First-principles data

[RPBE] Al-substituting Cu at the [001] symmetric tilt Σ5 (310) grain boundary in CsCl-type RuAl, 1 solute atom per 0.84 nm² (remark: not checked against measurements): E_seg,min (from a substitutional site in bulk RuAl, negative if bound) = -0.87 eV